| formula | symmetry | system | method | remark | isotropic ²⁰⁹Bi hyperfine coupling a [MHz] | anisotropic ²⁰⁹Bi hyperfine constant b (A∥ = a + 2b) [MHz] |
|---|---|---|---|---|---|---|
| diamond cubic Si | Fd-3m, no. 227 | Bi_Si–Pt_Si pair, charge 0, spin 1/2, about Cs symmetry, nucleus: Bi with 3 Si at 2.62 to 2.63 Å and 1 Pt at 2.65 Å, part of the defect, 2.65 Å from the atom with the most spin | r²SCAN on HSE06 geometries | the ground state is unsure; the isotropic part lacks core polarization | 3747 | 142 |